DFT results

crystal & symmetry & functional & cell volume per atom [Å³/atom] \\
\hline
LaLuAsBi & No. 160 & PBEsol & 28 \\